## wurtzite cadmium(II) selenide, Fe on the Cd site, 1 out of 18
DD-r2SCANH results
net spin moment of the cell: 4 μB
largest spin moment on one atom: 3.567 μB

## demicheleite-(Br) (BiSBr) in Pnma, Se substituting for Br, 1 in 8
r2SCAN+D3(BJ) results
lattice constant a: 8.239 Å
lattice constant b: 4.065 Å
lattice constant c: 9.809 Å
mean distance from the doped site to its 2 nearest neighbours: 2.929 Å
change in volume per atom: -0.272 %

## orthorhombic Mg3SSe2(100) in Immm, No. 71, slab thickness = 7.6 Å
HSEsol results
calculated smallest direct gap: 2.362 eV

## orthorhombic GaAl5PAs5 in Pmm2, No. 25
DFT-r2SCAN results
lattice constant a: 3.991 Å
lattice constant b: 3.991 Å
lattice constant c: 16.91 Å

## SrCa3Ir2Au2In8 in Cm
r2SCAN+SOC results
remark: doubtful: it includes the strain energy of another functional's geometry
energy of mixing from Sr2IrAuIn4 and Ca2IrAuIn4 in the Amm2 structure: 0.048 meV/atom

## FeCo2Pt, (100) thin film, thickness t ≈ 7 Å
HISS results
density of states within about 0.2 eV of the Fermi level: 0.219 states/eV per atom
spin polarisation near the Fermi level: -10.60 %
largest spin moment on one atom: 3.482 μB

## hexagonal Fr2RbSb(0001) in P6_3/mmc, No. 194, slab thickness = 6.0 Å
DFT-HSE06 results
electron affinity: 1.5 eV

## orthorhombic IrRh3 in Pmmm, No. 47
r2SCAN+SOC results
volume: 14 Å³ per atom

## rhombohedral ordered Hg0.75Zn0.25Se0.5Te0.5(11-20) in R3m, No. 160, slab thickness = 6.6 Å
AM05 results
remark: doubtful: it includes the strain energy of another functional's geometry
surface energy: 0.2 J/m²

## trigonal SrNi2F6(11-20) in P-31m, No. 162, slab thickness = 10.4 Å
DFT-HSE06 results
largest spin moment on one atom: 1.797 μB

## tetragonal ordered CaPd2P0.5As1.5 in P-4m2, No. 115, neutral Ca interstitial, 40-atom supercell
HSE12 results
density of states within about 0.4 eV of the Fermi level: 0.269 states/eV per atom

## rhombohedral NaBa3SbO6 in R-3c, No. 167
DFT-r2SCAN results
lattice constant a: 10.28 Å
lattice constant c: 11.95 Å

## rhombohedral Ge14Sb2Se19 in R3, No. 146, pair in the far arrangement
r2SCAN+rVV10 results
remark: doubtful: the cells may differ in a second way, such as a distortion that only some of them made, so their differences needn't come from the stated change
interaction energy of the pair (negative for attraction): 0.193 eV

## monoclinic ordered Hf0.5Zr0.5SSe in C2/m, No. 12, freestanding sheet, 2-layer
HSE03 results
remark: doubtful: the result may have an error that comes from the set-up or the analysis
electron effective mass: 0.44 electron masses

## tetragonal FeCu8(110) in I4/mmm, No. 139, slab thickness = 10.7 Å
HSE12 results
remark: not the ground state; doubtful: it includes the strain energy of another functional's geometry
surface energy: 1.3 J/m²

## tetragonal Nb5Te4 in I4/m, No. 87, Pb on the Nb site (12-fold site), 1 out of 15
DFT-PBEsol results
substitution energy: 2.7 eV

## BaMgS2 in Pmmn, (010) surface, 12.5 Å film
DFT-PBEsol results
electron affinity: 2.7 eV

## trigonal KNaTeBr6 in P312, No. 149
PET-OMat-S (machine-learned potential) results
formation energy: -1.1 eV per atom

## AgCuIn2Te4 in I-42m, Zn substituting for Ag, 1 in 4
DFT-HSE06 results
remark: doubtful: it includes the strain energy of another functional's geometry
substitution energy: 0.3 eV

## hexagonal BaAuSn(11-20) in P6_3/mmc, No. 194, slab thickness = 4.7 Å
DFT-HSE06 results
density of states within about 0.2 eV of the Fermi level: 0.928 states/eV per atom

## B7P3As2Sb2 in R3m
DFT-HSE06 results
calculated widest gap near the Fermi level: 0.747 eV
calculated gap between filled and empty levels: 0.747 eV

## tetragonal MgZn2Te3 in I-4m2, No. 119, neutral Te vacancy defect (next to 4 Zn), 30-atom supercell
DFT-r2SCAN results
calculated widest gap near the Fermi level: 2.046 eV
calculated gap between filled and empty levels: 2.046 eV

## tetragonal Ga2S2Te in I4_1md, No. 109, Hf on the Ga site, 1 out of 16
DFT-HSE06 results
substitution energy: 0.1 eV

## monoclinic Na6LaLuAs4 in C2/m, No. 12
PET-OMAD-S (machine-learned potential) results
shear modulus (Hill average): 23.99 GPa
Young's modulus (Hill average): 59.74 GPa
highest zone-centre vibration of the computed cell: 250.9 cm⁻¹
energy of mixing from Na3LaAs2 and Na3LuAs2 in the P-3m1 structure: 7.400 meV/atom
Poisson's ratio (Hill average): 0.245
longitudinal speed of sound in a polycrystal: 3.936 km/s